Simulation summary

ordered Sc₀.₅Al₀.₅N (space group P3m1), uniaxial [112̄0] strain of -3.6%
functional: PBEsol
lowest zone-center optical phonon frequency (negative if imaginary): 187.9 cm⁻¹
mean electronic dielectric constant ε∞: 5.931
directionally averaged long-wavelength refractive index: 2.435

GaBaGeH (space group P3m1)
functional: PET-OMat-S (machine-learned potential)
lowest zone-center optical phonon frequency (negative if imaginary): 101.8 cm⁻¹

ordered Cd₀.₅Zn₀.₅Se₀.₅Te₀.₅ (space group R3m)
functional: PET-MAD-S 1.6 (machine-learned potential)
lowest zone-center optical phonon frequency (negative if imaginary): 40.57 cm⁻¹

ordered Na₀.₄Li₀.₆F (space group I4/mmm)
functional: PBEsol
lowest zone-center optical phonon frequency (negative if imaginary): -107.2 cm⁻¹
mean electronic dielectric constant ε∞: 1.980

cubic ZrO2 (space group Fm-3m), at 1.5 GPa
functional: PET-OMat-S (machine-learned potential)
lowest zone-center optical phonon frequency (negative if imaginary): 231.6 cm⁻¹

InYN₂ (space group R3̄m), at p = 1.5 GPa
functional: PBEsol
lowest zone-center optical phonon frequency (negative if imaginary): 111.6 cm⁻¹
mean electronic dielectric constant ε∞: 8.764

Al₂LaB (space group P6₂22)
functional: SevenNet-l3i5 (machine-learned potential)
lowest zone-center optical phonon frequency (negative if imaginary): 31.11 cm⁻¹

Cr₂InCuSe₆ (space group R3)
functional: SevenNet-0 (machine-learned potential)
remark: doubtful: it relaxed to a cell whose proportions differ from the given one's by over 8%
lowest zone-center optical phonon frequency (negative if imaginary): 37.63 cm⁻¹

B₄N₃P (space group Pmm2)
functional: GFN1-xTB (tight binding)
lowest zone-center optical phonon frequency (negative if imaginary): -318.8 cm⁻¹

VSnGe₂ (space group Pmm2)
functional: MACE-MPA-0 (machine-learned potential)
lowest zone-center optical phonon frequency (negative if imaginary): -102.3 cm⁻¹

Al₆Cu₂Rh (space group P2/m)
functional: PET-OMAD-S (machine-learned potential)
lowest zone-center optical phonon frequency (negative if imaginary): 81.92 cm⁻¹

SnCdCaH₂ (space group P3m1)
functional: PBEsol
lowest zone-center optical phonon frequency (negative if imaginary): 55.60 cm⁻¹

GeSi7 (space group P-43m), -3.6% biaxial strain in the (001) plane, other dimensions held
functional: Tersoff (force field)
lowest zone-center optical phonon frequency (negative if imaginary): 195.7 cm⁻¹

BN (space group P-6m2)
functional: r2SCAN+rVV10
lowest zone-center optical phonon frequency (negative if imaginary): 47.18 cm⁻¹

ordered CdSe₀.₅Te₀.₅ (space group R3m), -3% isotropic strain within the (0001) plane
functional: Stillinger-Weber (force field)
lowest zone-center optical phonon frequency (negative if imaginary): 62.67 cm⁻¹

layered hexagonal scandium nitride
functional: PBEsol
lowest zone-center optical phonon frequency (negative if imaginary): 239.8 cm⁻¹